Within GW (G₀W₀@PBEsol), CdMg2Te4Zn (Cm, monoclinic) is found to have a calculated energy band gap of 2.32 eV.

Within r2SCAN+SOC, InRu2Ta (Fm-3m, cubic) is found to have a calculated energy band gap of 0.00 eV.

Al8Cu3PtRu4 (Amm2, orthorhombic) was studied in DFT-r2SCAN, where its volume equals 13.3 Å3/atom.

Hf3Si2 (P4/mbm, tetragonal) was studied in r2SCAN+SOC, where its DOS near E_F (about ±0.2 eV) equals 0.638 states/eV per atom.

Within DFT-HSE06, P4ScZr (P6/mmm, hexagonal) is found to have a volume of 16.3 Å3/atom.

TeTi7 (Fm-3m, cubic) (under an applied pressure of 9 GPa) was studied in DFT-HSE06, where its calculated energy band gap equals 0.00 eV.

LaNiRhSbSn (P4/nmm, tetragonal) (biaxial ε_∥ = -3%, (100) plane) was studied in DFT-PBEsol, where its volume equals 19.4 Å3/atom.

Au2GaSn2 (Cmc21) was studied in OFR2, where its DOS near E_F (about ±0.2 eV) equals 0.262 states/eV per atom.

Within r2SCAN+D3(BJ), NbS4Ta (P2/m, monoclinic) is found to have a volume of 19.8 Å3/atom.

Within DFT-HSE06, Al5As5SeY (P1, triclinic) is found to have a volume of 19.4 Å3/atom.

Au2Zn2F7 (C2/m) was studied in DFT-HSE06, where its calculated energy band gap equals 0.00 eV.

MgInB4 (P6/mmm) was studied in PET-MAD-S 1.6 (machine-learned potential) (remark: doubtful: it relaxed to a cell whose proportions differ from the given one's by over 8%), where its K_0 equals 147 GPa.

Within PET-OMAD-S (machine-learned potential), BiCu3 (R-3m, rhombohedral) is found to have a formation energy from the elements of 0.11 eV atom⁻¹.

Within DFT-HSE06, FeMn4Ni4Pt (P4mm, tetragonal) (+1.6% biaxial strain parallel to (001), zero out-of-plane strain) is found to have a calculated energy band gap of 0.00 eV.

AlGaS3 (Cmc2_1, orthorhombic) (biaxial ε_∥ = -2.25%, (010) plane) was studied in r2SCAN+D3(BJ), where its total energy per atom referenced to zero strain equals 12.89 meV atom⁻¹ and its average in-plane stress (σ_xx + σ_yy)/2 (tensile > 0) equals -4.755 GPa.

Mg2O8P2Sr (R3m, rhombohedral) was studied in PBE0, where its calculated energy band gap equals 6.11 eV.